First-principles data

A (101̄0) slab of KFeMo₂O₈ (space group P3̄m1) (film thickness 14.8 Å) was studied in HSE06, where its ionization energy equals 6.45 eV.
Manganese replacing cobalt (site 1 of 2) in tavorite LiCoSO₄F (substitution level 1/4) was studied in r2SCAN, where its net spin magnetic moment per cell equals 14 μ_B and its largest on-site spin moment equals 4.369 μ_B.
MgGa (space group Cmcm) was studied in TM, where its electronic DOS in a window of about ±0.2 eV centered on the Fermi energy equals 0.309 states/eV per atom and its Fermi velocity averaged over the Fermi surface equals 9.632 10⁵ m/s.
A sheet of NbS2 (space group P-6m2) (1 layer) was studied in HSEsol, where its WF equals 6.36 eV.